Simulation summary

- oxygen interstitial close to the amorphous Al₂O₃/amorphous InGaZnO₄ interface, depth of 0.9 Å in amorphous Al₂O₃ from interface 2, 2 O neighbor(s) in charge state +2, 3 Al neighbor(s) in charge state -2: TASK (remark: one site in one model; shallow levels aren't counted; its depth differs with its charge) stable charge state at the a-InGaZnO₄ VBM 1 e, stable charge q with the Fermi energy at the amorphous InGaZnO₄ conduction-band edge -2 e